Calculations on ZnCd$_5$S$_3$Se$_3$ (P3m1) (+1% equibiaxial strain in (0001)) with PET-OMat-S (machine-learned potential) yield a volume of 27.3 Å³ per atom.